amorphous phase of InGaZnO₄ (270 K/ps quench), In atom (with a share of the trapped electrons; neighbours O at 2.10, 2.24 and 2.25 Å; nearest metal Zn at 3.02 Å; 3.65 Å from the defect) at interstitial H (charge -1; as a hydroxyl; nearest metals Zn at 2.2 Å, Zn at 2.3 Å, In at 2.5 Å, In at 2.6 Å and In at 2.7 Å); r²SCAN (remark: a learned potential made the glass; metals trap two of the electrons, and in HSE06 such forms are almost never as stable as charge +1; includes a lasting rearrangement of the glass); change in s-orbital occupation in the atomic sphere relative to the same atom in the defect-free structure: 0.23
amorphous Ga-Zn oxide (Ga:Zn = 1:2), Ga atom (with a share of the trapped electrons; neighbours O at 1.81, 1.93 and 1.93 Å; nearest metal Ga at 2.52 Å; 1.5 Å from the defect) at an O vacancy (charge 0; the missing O was bonded to 2 Ga and 1 Zn; nearest metals Ga at 1.5 Å, Ga at 1.6 Å, Zn at 2.0 Å, Zn at 2.7 Å and Zn at 3.6 Å); r²SCAN (remark: a learned potential made the glass); change in s-orbital occupation in the atomic sphere relative to the same atom in the defect-free structure: 0.07
amorphous indium gallium zinc oxide with an atomic ratio of In:Ga:Zn = 2:1:1, In atom (with a share of the trapped electrons; neighbours O at 2.10, 2.18, 2.35 and 2.52 Å; nearest metal Ga at 2.77 Å; 2.86 Å from the defect) at interstitial H (charge -1; as a hydroxyl; nearest metals Ga at 2.4 Å, Zn at 2.6 Å, Ga at 2.6 Å, Ga at 2.6 Å and In at 2.9 Å); r²SCAN (remark: a learned potential made the glass; the structure isn't a minimum in HSE06; metals trap two of the electrons, and in HSE06 such forms are almost never as stable as charge +1; includes a lasting rearrangement of the glass); change in s-orbital occupation in the atomic sphere relative to the same atom in the defect-free structure: 0.15
amorphous indium gallium zinc oxide with an atomic ratio of In:Ga:Zn = 3:1:1, In atom (with a share of the trapped electrons; neighbours O at 2.13, 2.18 and 2.34 Å; nearest metal Zn at 2.61 Å; 2.87 Å from the defect) at interstitial H (charge -1; as a hydroxyl; nearest metals In at 2.7 Å, In at 2.8 Å, In at 2.9 Å, Ga at 2.9 Å and Zn at 3.1 Å); r²SCAN (remark: a learned potential made the glass; it may ionize in a larger cell; metals trap two of the electrons, and in HSE06 such forms are almost never as stable as charge +1; includes a lasting rearrangement of the glass); change in s-orbital occupation in the atomic sphere relative to the same atom in the defect-free structure: 0.26
amorphous InZnO_x (In/Zn = 1/1), In atom (with a share of the trapped electrons; neighbours O at 2.15, 2.19 and 2.26 Å; nearest metal In at 2.97 Å; 1.96 Å from the defect) at an O vacancy (charge 0; the missing O was bonded to 3 In and 1 Zn; nearest metals In at 2.0 Å, In at 2.4 Å, Zn at 2.6 Å, In at 2.8 Å and Zn at 3.4 Å); r²SCAN (remark: a learned potential made the glass); change in s-orbital occupation in the atomic sphere relative to the same atom in the defect-free structure: 0.20
amorphous InZnO_x (In/Zn = 1/3), In atom (with a share of the trapped electrons; neighbours O at 2.07, 2.12, 2.15 and 2.21 Å; nearest metal Zn at 2.84 Å; 2.03 Å from the defect) at an O vacancy (charge 0; the missing O was bonded to 2 In and 2 Zn; nearest metals Zn at 1.6 Å, In at 2.0 Å, Zn at 2.2 Å, In at 2.6 Å and Zn at 2.7 Å); r²SCAN (remark: a learned potential made the glass; it may ionize in a larger cell); change in s-orbital occupation in the atomic sphere relative to the same atom in the defect-free structure: 0.06
amorphous GaZnO_x (Ga/Zn = 1/1), Ga atom (with a share of the trapped electrons; neighbours O at 1.86, 1.87 and 2.01 Å; nearest metal Ga at 2.38 Å; 4.33 Å from the defect) at an O vacancy holding one H (charge -1; as H on metal; the missing O was bonded to 3 Ga; nearest metals Ga at 1.8 Å, Ga at 1.9 Å, Ga at 2.3 Å, Zn at 3.1 Å and Zn at 3.2 Å); r²SCAN (remark: a learned potential made the glass; metals trap two of the electrons, and in HSE06 such forms are almost never as stable as charge +1); change in s-orbital occupation in the atomic sphere relative to the same atom in the defect-free structure: 0.13
amorphous InGaO_x (In/Ga = 1/2), Ga atom (with a share of the trapped electrons; neighbours O at 1.87, 1.89 and 1.93 Å; nearest metal In at 2.69 Å; 4.56 Å from the defect) at interstitial H (charge -1; as a hydroxyl; nearest metals Ga at 2.5 Å, In at 2.6 Å, Ga at 2.6 Å, In at 2.8 Å and Ga at 2.9 Å); r²SCAN (remark: a learned potential made the glass; metals trap two of the electrons, and in HSE06 such forms are almost never as stable as charge +1; includes a lasting rearrangement of the glass); change in s-orbital occupation in the atomic sphere relative to the same atom in the defect-free structure: 0.07